Calculated properties

We ran r2SCAN+rVV10 on SnGaIn2HgP5 (C2) and found that its shear modulus is 37 GPa and its E is 95 GPa.
We ran DFT (r2SCAN) on Rb9Mg3H14F (I4/mcm) and found that its shear modulus is 11 GPa and its E is 26 GPa.
When GeTa$_{2}$O$_{6}$ (Cc) is calculated with r2SCAN+rVV10, the shear modulus is 74 GPa and the E is 186 GPa.
We ran DFT (r2SCAN) on W$_{25}$Re$_{3}$GeAs (P4mm) and found that its shear modulus is 147 GPa and its E is 371 GPa.
We ran DFT (r2SCAN) on Be$_{2}$GaAl$_{3}$O$_{8}$ (P2$_{1}$/c) and found that its shear modulus is 151 GPa and its E is 372 GPa.
We ran DFT (r2SCAN) on La$_{3}$SnO$_{6}$ (R$\bar{3}$) and found that its shear modulus is 38 GPa and its E is 103 GPa.
We ran DFT (r2SCAN) on Li3Au (Fm-3m) and found that its shear modulus is 10 GPa and its E is 27 GPa.
When Cs$_{10}$P$_{2}$Te$_{3}$ (Cmmm) is calculated with DFT (r2SCAN), the shear modulus is 5 GPa and the E is 14 GPa.
We ran DFT (r2SCAN) on HoPt (Pnma) and found that its shear modulus is 37 GPa and its E is 100 GPa.
When RbKCuVSe$_{4}$ (F222) is calculated with r2SCAN+rVV10, the shear modulus is 10 GPa and the E is 27 GPa.
We ran DFT (r2SCAN) on CaZr$_{35}$ (P$\bar{6}$m2) and found that its shear modulus is 42 GPa and its E is 108 GPa.
We ran DFT (r2SCAN) on PdInGa (F-43m) and found that its shear modulus is 22 GPa and its E is 61 GPa.
When Ba$_{4}$Sc$_{3}$TcO$_{12}$ (R$\bar{3}$m) is calculated with DFT (r2SCAN), the shear modulus is 77 GPa and the E is 192 GPa.
When Ag$_{2}$SbAsO$_{6}$ (Imma) is calculated with DFT (r2SCAN), the shear modulus is 80 GPa and the E is 206 GPa.
We ran DFT (r2SCAN) on SrLaYO$_{4}$ (Pnma) and found that its shear modulus is 57 GPa and its E is 144 GPa.
When NaCuZnIn$_{2}$Te$_{5}$ (P2$_{1}$2$_{1}$2$_{1}$) is calculated with DFT (r2SCAN), the shear modulus is 17 GPa and the E is 43 GPa.